We ran r²SCAN on CmCoH4 (#63) and found that its H 1s orbital occupancy per atom is 1.2 and its occupied H 1s band center relative to the valence band maximum is -5.92 eV.
We ran r²SCAN on Cs2Sb2B2O7 (#164) and found that its Cs 5p orbital occupancy per atom is 5.9, its occupied Cs 5p band center relative to the valence band maximum is -6.90 eV, its Sb 5s orbital occupancy per atom is 1.4, its occupied Sb 5s band center relative to the valence band maximum is -5.98 eV, its Sb 5p orbital occupancy per atom is 1.7 and its occupied Sb 5p band center relative to the valence band maximum is -3.12 eV.
When MgHg3Cl8 (#166) is calculated with r²SCAN+rVV10, the Hg 5d orbital occupancy per atom is 10, the occupied Hg 5d band center relative to the valence band maximum is -5.18 eV, the Cl 3p orbital occupancy per atom is 5.6 and the occupied Cl 3p band center relative to the valence band maximum is -1.80 eV.
When Sr2PtAu3Ge4 (#115) is calculated with r²SCAN, the Pt 5d orbital occupancy per atom is 9.1, the occupied Pt 5d band center relative to the Fermi level is -3.32 eV, the Au 5d orbital occupancy per atom is 9.6, the occupied Au 5d band center relative to the Fermi level is -5.30 eV, the Ge 4s orbital occupancy per atom is 1.7 and the occupied Ge 4s band center relative to the Fermi level is -8.64 eV.
When Y3ZnAl3Ge2 (#189) is calculated with r²SCAN, the Y 4d orbital occupancy per atom is 2.3, the occupied Y 4d band center relative to the Fermi level is -2.55 eV, the Zn 3d orbital occupancy per atom is 9.9, the occupied Zn 3d band center relative to the Fermi level is -8.16 eV, the Al 3p orbital occupancy per atom is 2.3 and the occupied Al 3p band center relative to the Fermi level is -3.53 eV.
When Hf2Nb2Al3 (P6/mmm) is calculated with r²SCAN, the Hf 5d orbital occupancy per atom is 3.0, the occupied Hf 5d band center relative to the Fermi level is -1.96 eV, the Nb 4d orbital occupancy per atom is 4.3, the occupied Nb 4d band center relative to the Fermi level is -2.16 eV, the Al 3p orbital occupancy per atom is 2.3 and the occupied Al 3p band center relative to the Fermi level is -3.47 eV.
When La4Ga3 (R-3) is calculated with r²SCAN, the Ga 4p orbital occupancy per atom is 2.0 and the occupied Ga 4p band center relative to the Fermi level is -1.28 eV.
When CoMn4O8 (#166) is calculated with r²SCAN+U, the Co 3d orbital occupancy per atom is 7.2, the occupied Co 3d band center relative to the valence band maximum is -2.61 eV, the Mn 3d orbital occupancy per atom is 4.9, the occupied Mn 3d band center relative to the valence band maximum is -4.22 eV, the O 2p orbital occupancy per atom is 5.0 and the occupied O 2p band center relative to the valence band maximum is -3.90 eV.
We ran r²SCAN on AgIn2S4 (Fd-3m) and found that its Ag 4d orbital occupancy per atom is 9.7, its occupied Ag 4d band center relative to the Fermi level is -3.26 eV, its In 5s orbital occupancy per atom is 0.9, its occupied In 5s band center relative to the Fermi level is -5.83 eV, its In 5p orbital occupancy per atom is 1.6 and its S 3p orbital occupancy per atom is 4.7.
When Y4Sc3 (#148) is calculated with r²SCAN, the Y 4d orbital occupancy per atom is 2.2, the occupied Y 4d band center relative to the Fermi level is -0.93 eV, the Sc 3d orbital occupancy per atom is 1.7 and the occupied Sc 3d band center relative to the Fermi level is -0.80 eV.
We ran r²SCAN on Ti2PdPtAl2 (P-6m2) and found that its Al 3p orbital occupancy per atom is 2.5 and its occupied Al 3p band center relative to the Fermi level is -3.34 eV.
We ran r²SCAN on BiAlO3 (#15) and found that its Bi 6s orbital occupancy per atom is 1.8, its occupied Bi 6s band center relative to the valence band maximum is -8.14 eV, its Bi 6p orbital occupancy per atom is 1.3, its occupied Bi 6p band center relative to the valence band maximum is -3.73 eV, its Al 3p orbital occupancy per atom is 0.7 and its occupied Al 3p band center relative to the valence band maximum is -4.58 eV.